At the optB88-vdW//rev-vdW-DF2 level, AlH3(N(CH3)3) adsorbed on Ru(0001) precovered with 3.1 Me-amd per nm² (1.59 nm² cell, Me-amd: N,N'-dimethylacetamidinate) (remark: the same calculation in rev-vdW-DF2 missed its lab check on clean surfaces; it may split as it lands; the clean surface's cell may differ in width) shows a weakening of adsorption relative to the clean surface (positive if weaker) of 1.84 eV.